At the HSE06 on r2SCAN geometries level, an O atom (bonded to 1 Ga and 3 Zn; to 2 Ga and 1 Zn without the defect; 2.66 Å from the defect) at an O vacancy (charge +2; the missing O was bonded to 2 Ga and 2 Zn; nearest metals Zn at 1.6 Å, Zn at 2.1 Å, Ga at 2.4 Å, Ga at 2.9 Å and Zn at 3.1 Å) in non-crystalline Ga-Zn oxide of metal composition Ga:Zn = 1:2 (remark: such values missed their lab check; a learned potential made the glass; includes a lasting rearrangement of the glass) shows a NQCC C_Q for ¹⁷O of 2.64 MHz.
At the DFT (r2SCAN) level, Pd on Ti's site next to a vacancy of Ti in rock-salt TiN (space group Fm-3m) (in the lowest form on its migration path) (remark: a rival form or path lies close; not checked against measurements) shows a minimum principal component of the elastic dipole tensor (positive = expansive) of 2.1 eV, a middle principal value of the elastic dipole tensor P_ij (positive = expands the crystal) of 6.3 eV and a P_1 (elastic dipole principal values ordered P_1 ≥ P_2 ≥ P_3, positive for dilatation of the crystal) of 7.7 eV.
According to ωB97M(2)//ωB97M-V, the gas-phase reaction Mo(NMe2)4 + HF → MoF(NMe2)3 + HNMe2 (remark: not checked against measurements; the reactants first form a complex; a lower saddle may have been missed; the barrier from the reactants' complex may be much higher) has an enthalpy of activation at 298 K (one step, relative to separated reactants) of -42.1 kJ/mol.
At the DFT (r2SCAN) level, a Ga atom (bonded to 4 O; 3.69 Å from the defect) at interstitial H (charge -1; as H on metal; nearest metals Zn at 1.7 Å, In at 1.9 Å, In at 3.0 Å, In at 3.3 Å and Ga at 3.4 Å) in amorphous In-Ga-Zn oxide (In:Ga:Zn = 3:1:1) (remark: not checked against measurements; a learned potential made the glass; usually not the lowest form at this charge; without the cell's charged background, about 0.2 eV higher per unit of positive charge; with the core hole its sign may differ) shows a Ga 1s binding energy shift without final-state effects, relative to the Ga average in the defect-free film of 0.16 eV and a ΔE_B(Ga 1s, initial state) with respect to the same site in the defect-free cell of 0.04 eV.
According to transition-state theory on ωB97M-V//r2SCAN+rVV10, the reaction AsH3 → AsH2* + H* on Si₀.₅Ge₀.₅(100)-(2×1):Cl (1 Cl per dimer atom) (at a gas pressure of 10 Pa, in a 1.22 nm² simulation cell) (remark: r2SCAN+rVV10 missed its lab check on sticking probabilities; one random arrangement of the alloy; the product can fall back, so it assumes a further step that takes 1 s; with estimated vibrations) has a log₁₀ of the net reaction rate per surface site (s⁻¹) at 150 °C, side reactions ignored of -18.9, a log₁₀ of the net reaction rate per surface site (s⁻¹) at 250 °C, side reactions ignored of -15.1, a log₁₀ of the net reaction rate per surface site (s⁻¹) at 350 °C, side reactions ignored of -14.0 and a log₁₀ of the net reaction rate per surface site (s⁻¹) at 450 °C, side reactions ignored of -13.9.
According to TASK on r2SCAN geometries, InP (space group F-43m) doped with Cd to 1.2×10²¹ cm⁻³ (6.25% substitution of In) (neutral dopant repeated periodically, cell clamped at the dopant-free r2SCAN+rVV10 lattice, SO coupling ignored) (remark: not checked against measurements) has a ratio of doped to pristine band group velocity at the Fermi level, with supercell folding corrected for of 0.98, a spectral weight of the band crossing E_F after unfolding of 84 %, a proportion of the band's wavefunction weight on Cd sites at E = E_F of 5.1 % and a replaced-atom character of the undoped band at the Fermi surface of 1.6 %.
At the r2SCAN ΔSCF on r2SCAN+rVV10 geometries level, a P atom (bonded to 3 H, and to Hf of the surface) of intact adsorbed PH3 on amorphous HfO₂ with a surface OH density of 6.7 nm⁻² (at a coverage of 0.84/nm²) (remark: not checked against measurements; one small patch, and a learned potential made the glass) shows a ΔE_B(P 2p3/2) relative to P bound to 3 H in PH₃(g) of -1.04 eV, an initial-state term of ΔE_B(P 2p3/2) relative to P attached to 3 H in PH₃ gas of 0.59 eV and a P 2p3/2 final-state shift (screening part only) vs. P bonded to 3 H in PH₃(g) of -1.63 eV.
At the rev-vdW-DF2 level, SiH4 adsorbed on Si-terminated ZrSi2(021) (axes c < a < b) shows an adsorption zero-point energy difference, adsorbed minus free state of 0.04 eV, a net QTAIM charge on the adsorbate of -0.06 e, a work function shift on adsorption at 1 adsorbate per 0.92 nm² of -0.33 eV and a highest harmonic wavenumber of the adsorbate of 2199 cm-1.
According to DFT (LDA), HfO₂ (polar orthorhombic Pca2₁) doped with Er on 6.25% of the cation sublattice and charge-balanced by vacancies on 1.56% of O sites ((111) layer strained biaxially by +2%, random alloy modelled by a single Hf₃₀Er₂O₆₃ SQS, no domain walls, long axis as 1 and polarization direction as 3, fluorite taken as the nonpolar reference) (remark: not checked against measurements) has a piezoelectric stress constant e33 of -1.20 C/m², a piezoelectric stress constant e31 of -1.55 C/m², a piezoelectric stress constant e32 of -1.43 C/m², a piezoelectric stress constant e15 of -0.19 C/m² and a piezoelectric stress constant e24 of 0.75 C/m².
At the optB88-vdW//r2SCAN+rVV10 level, the reaction butanal → C4H7O* + H* (as an enolate) on hydroxylated m-ZrO₂(1̄11) with 4.5 bridging OH/nm² (supercell area of 1.33 nm²) (remark: r2SCAN+rVV10 missed its lab check on barriers; includes a rearrangement of the surface) shows a barrier height measured from the adsorbed state of 0.58 eV.
At the PBE0-D3(BJ)//ωB97X-D3(BJ) level, the gas-phase dissociative electron attachment e⁻ + BMe2(AsH3) → BMe(AsH3) + CH3⁻ (remark: not checked against measurements; a ground state's spin is unsure; the neutral has a lower form) shows a thermochemical threshold E_th(0 K) of 3.97 eV.
At the transition-state theory on optB88-vdW//r2SCAN+rVV10 level, tetrakis(dimethylamido)hafnium adsorbed on a full inhibitor layer of C6H6 (bound by C6H6 → C6H6*; 2.5 per nm²), less one molecule per cell, on bare Ru(0001) surface (at a gas pressure of 10 Pa, in a 1.57 nm² simulation cell) (remark: not checked against measurements; the inhibitors move aside, over an unknown barrier; with estimated vibrations) shows a common logarithm of the fraction of sites occupied by the intact molecule at equilibrium at 250 °C, disregarding reactions of -9.4.
At the r2SCAN on r2SCAN+rVV10 geometries level, intact adsorbed HNEtMe on clean NiSi(010) (Pnma setting, b the shortest axis) (at a coverage of 0.89/nm²) (remark: the thin slab distorts; the surface is metastable, as it has a lower form) shows a work function Φ of the adsorbate/substrate system of 3.63 eV.
According to LAK on r2SCAN geometries, an O atom (bonded to 1 In and 3 Zn; to 1 In and 2 Zn without the defect; 2.84 Å from the defect) at an O vacancy holding two H (charge +2; as one H on metal and a hydroxyl; the missing O was bonded to 1 In and 3 Zn; nearest metals Zn at 2.0 Å, Zn at 2.3 Å, Zn at 2.4 Å, In at 2.4 Å and Zn at 3.2 Å) in non-crystalline In-Zn oxide of metal composition In:Zn = 1:3 (remark: such values missed their lab check; a learned potential made the glass) has a NQCC C_Q for ¹⁷O of 3.17 MHz.
According to HSE06 (partly with r2SCAN force constants) + T-matrix and Boltzmann transport, substitutional Y on the Mg site in B1 magnesia (defect charge +1, concentration 1e20 cm⁻³, carrier-phonon scattering not included) (remark: the same calculation in r2SCAN missed its lab check on dopants that give free carriers; the defect's scattering is probably a little low) has a mode-averaged phonon-defect scattering rate at ν = 2 THz of 0.62 ns⁻¹, a mode-averaged phonon-defect scattering rate at ν = 3 THz of 4.0 ns⁻¹, a mode-averaged phonon-defect scattering rate at ν = 4 THz of 25 ns⁻¹, a mode-averaged phonon-defect scattering rate at ν = 6 THz of 180 ns⁻¹, a mode-averaged phonon-defect scattering rate at ν = 8 THz of 97 ns⁻¹ and a mode-averaged phonon-defect scattering rate at ν = 12 THz of 180 ns⁻¹.
At the RPBE + Boltzmann transport level, ZrNi2Al5 (space group I4/mmm) (remark: the same calculation in r2SCAN missed its lab check) shows a phonon-limited electrical resistivity along a at 673 K of 29.7 μΩ·cm, a c-axis phonon-limited resistivity at 673 K of 66.4 μΩ·cm and a directionally averaged electron-phonon resistivity at 673 K of 36.4 μΩ·cm.
At the HSE06-D3(BJ)//r2SCAN+rVV10 level, the reaction O-H* + Ru(EtCp)(NC4H4) → O-Ru(EtCp)* + pyrrole (Ru(EtCp)(NC4H4) = (ethylcyclopentadienyl)(pyrrolyl)ruthenium) on a-MoO₃ surface (4.1 OH nm⁻²) representing the native oxide of molybdenum (supercell area of 1.46 nm²) (remark: r2SCAN+rVV10 missed its lab check on barriers; from a constrained structure, not a true saddle; one patch of a glass that a learned potential made) shows a barrier height measured from the adsorbed state of 1.06 eV and an apparent barrier (transition state vs. separated reactants) of -0.28 eV.
At the hybrid DFT (HSE06) level, a defect pair of substitutional C on the Al site and a native O interstitial in sapphire (aluminium oxide) (charge +2, spin 1/2, about C1 symmetry, nucleus: O with 1 O at 1.40 Å and 3 Al at 1.93 to 2.09 Å, 3.22 Å from the atom with the most spin) shows an atomic p spin population ρ_p (PAW sphere) of 0.023 electrons.
At the detailed balance with unit sticking on optB88-vdW//rev-vdW-DF2 level, cyclo[CH(SiCl₃)CHCHCHCH](ads) on TaSi₂(101̄2), Si-terminated (remark: the same calculation in rev-vdW-DF2 missed its lab check on binding energies) shows a log10 of the rate constant for desorption in s⁻¹ at 200 °C of 6.2, a log10 of the rate constant for desorption in s⁻¹ at 300 °C of 8.5 and a log10 of the rate constant for desorption in s⁻¹ at 400 °C of 10.0.
At the RPBE + Boltzmann transport level, Ta3B2 (space group P4/mbm) (remark: the same calculation in r2SCAN missed its lab check) shows a phonon-limited electrical resistivity along a at 295 K of 12.0 μΩ·cm, a c-axis phonon-limited resistivity at 295 K of 7.08 μΩ·cm and a directionally averaged electron-phonon resistivity at 295 K of 9.76 μΩ·cm.
According to ωB97X-D3(BJ), an intermediate of the gas-phase reaction Hf(N(CH3)2)3Cp + HOSiH2OSiH2OH → Hf(OSiH2OSiH2OH)(N(CH3)2)3 + CpH (singlet, whose only reacting bonds are the old H-O and the new Hf-O and the new H-C, off the path; path: proton relay through the neighboring OH; second reactant: a molecular model of a pair of neighbouring silanols; surface modeled: silica) has a r(Hf–O) for the bond made in the reaction of 2.41 Å, a MBO of the Hf–O bond that forms in the reaction of 0.28, a r(H–C) for the bond made in the reaction of 1.11 Å, a MBO of the H–C bond that forms in the reaction of 0.90, a r(H–O) for the bond made in the reaction of 3.17 Å and a MBO of the H–O bond that forms in the reaction of 0.00.
According to r2SCAN + Boltzmann transport with a constant relaxation time, Ga₅Mg₂ (space group I4/mmm, No. 139) (relaxed using the r2SCAN functional) (remark: this method missed its lab check on Hall coefficients for a constant mean free path; a component's sign depends on the scattering that is assumed) has an initial slope dρ_H/dB of the ordinary Hall resistivity for B ∥ a at 295 K (negative if electron-like) of 5.53 ×10⁻¹⁰ m³/C, a 295 K low-field ordinary Hall coefficient (B along c, electrons negative, holes positive) of 1.49 ×10⁻¹⁰ m³/C and a directionally averaged low-field Hall coefficient R_0 at T = 295 K of 4.18 ×10⁻¹⁰ m³/C.
According to RPBE on rescaled rev-vdW-DF2 geometries, Ru substituting for one Si atom at a depth of 1.5 Å in Si-terminated CoSi₂(111) (remark: the same calculation in rev-vdW-DF2 missed its lab check on pure metals; the thin clean slab is slightly more stable with its upper planes slid) has a substitution energy of Ru for Si relative to bulk Ru and bulk Si of 0.62 eV and an E_seg (vs. equivalent site 6.1 Å deep, negative when this site is preferred) of 0.30 eV.
At the r2SCAN+rVV10 level, the reaction Nb-O + H2O → Nb-OH + H-O of one molecule with one Nb-O bond in a-Nb₂O₅ (single typical site: bond length 1.91 Å, Nb under attack with 5 O neighbors, departing O with 2 Nb neighbors and a bond angle of 151°) (remark: this method missed its lab check on reaction energies; a learned potential made the glass; other bonds change too; the search is unsure in glasses with a metal; the attacked bond doesn't fully break) shows a free energy change of the reaction at 25 °C with every gaseous species at 1 bar of -0.01 eV, a free energy change of the reaction at 400 °C with every gaseous species at 1 bar of 0.62 eV and a free energy change of the reaction at 900 °C with every gaseous species at 1 bar of 1.43 eV.
At the rev-vdW-DF2//r2SCAN+rVV10 level, the reaction Ru(EtCp)(NC4H4) → C11H12NRu* + H* (by C-H scission; Ru(EtCp)(NC4H4) = (ethylcyclopentadienyl)(pyrrolyl)ruthenium) on clean C54-TiSi₂(001) (supercell area of 1.57 nm²) (remark: r2SCAN+rVV10 missed its lab check on barriers; its electronic state is in doubt; the slab has a lower form) shows an apparent barrier (transition state vs. separated reactants) of -3.28 eV.
According to r2SCAN ΔSCF on HSE06 geometries, a Zn atom (bonded to 3 O at 1.93 to 2.00 Å; 0.2 Å into the amorphous InGaZn4O7 from the interface) in a stack of a-Al₂O₃ on a-InGaZn₄O₇ (remark: atoms' shifts narrowly missed their lab check; one small model of the interface) has a Zn 2p core-electron binding energy shift (ΔCEBE), with the a-InGaZn₄O₇ interior average set to zero of 1.22 eV.
According to DFT (LDA), perovskite SrTiO₃ with 1 Sr replaced by Zn in a supercell of 8 formula units (stress-free, space group Amm2, pseudocubic axes a ≤ b ≤ c, single domain at 0 K and fixed strain) (remark: the same calculation in r2SCAN+rVV10 missed its lab check; the cell is polar, so this may be a frozen ferroelectric's response; omits the quantum motion that keeps real SrTiO3 non-polar) has a relative permittivity ε_r in the a direction from the D–E chord between ±1 MV/cm of 115, an a-axis polarisation induced by a field of 1 MV/cm of 10.08 μC/cm2 and a W_st (1 MV/cm, E ∥ a) of 4.56 J/cm³.
According to B3LYP-D4/C-PCM, the second transition state in the aqueous cleavage of the Si-C bond of Si(OH)3-CH2OH (a cluster model of a low-k film, as made or after a plasma) by F⁻ (3 further explicit waters, etchant at 1 mol/L, associative path; at this point: Si-C breaks and H transfer) has a Si–C(leaving group) distance of 2.701 Å and an imaginary-mode frequency ν_i (magnitude) of 526 cm-1.
According to rev-vdW-DF2//r2SCAN+rVV10, the reaction PH2* → PH* + H* (decomposition of an adsorbed fragment; the group's H moves to a surface Si atom that is three or more bonds from its site, and its P atom bonds to a surface Si atom that is bonded to its site) at neighbouring atoms of two dimers in one row (Si-PH2 and Si-H) on otherwise clean Si(001)-(2×1) surface (surface supercell of 2.36 nm²) (remark: r2SCAN+rVV10 missed its lab check on barriers; a state with two lone dangling bonds may have a lower, spin-polarized form; the reference surface isn't in its lowest form) has an E_a of 0.60 eV and an E_a,rev of 1.75 eV.
At the DFT-PBEsol level, Ga₂LaNi (space group Cmmm, No. 65) (r²SCAN geometry, a < c < b setting) shows an a-axis ρ₀λ figure of merit in the constant-mean-free-path approximation of 10.7 ×10⁻¹⁶ Ω m², a resistivity–mean free path product for transport along b, constant-λ approximation of 39.2 ×10⁻¹⁶ Ω m², a (ρ₀λ)_c, constant mean free path of 9.39 ×10⁻¹⁶ Ω m² and a ρ_0λ from the directionally averaged conductivity in the constant-mean-free-path approximation of 13.3 ×10⁻¹⁶ Ω m².
At the rev-vdW-DF2 level, the reaction SiHN(CH₃)₂* → N(CH₃)₂* + SiH* on Si-terminated PtSi(011) (axes b < a < c) (remark: not checked against measurements) shows a reaction energy with each species adsorbed separately of 0.09 eV.
According to DFT-PBEsol, an atomic Se adsorbate on the (111)-oriented surface of copper (space group Fm3̄m, No. 225) (step-bound Se* with 2 Cu(edge), 1 Cu(foot) and 2 Cu(terrace) as bonded neighbors, 1 Se* per 7.6 Å of close-packed B step (triangular microfacet), unreconstructed vicinal (332), 11.7 Å terraces) (remark: not checked against measurements) has an E − E(most stable terrace site) of -0.38 eV.